Simulation summary

Crystal	Space group	Case	Method	Remark	Result
Pd2AuCuSn4	P-3m1	-	r2SCAN+SOC	-	calculated band gap 0.00 eV
SmAuGe	Cmc21	-3% biaxial strain in the (0001) plane, other dimensions held	PBEsol	-	density of states within about 0.4 eV of the Fermi level 2.499 states/eV per atom; largest spin moment on one atom 5.491 μB; energy relative to the unstrained cell 31.86 meV/atom; mean in-plane stress, positive in tension -8.467 GPa
RbCrTeO6	P312	-	PET-OMat-S (machine-learned potential)	without LO-TO splitting	top optical phonon 656 cm⁻¹
Ti5Al2C3	R-3m	+1% biaxial strain in the (11-20) plane	r2SCAN+rVV10	-	density of states within about 0.2 eV of the Fermi level 0.320 states/eV per atom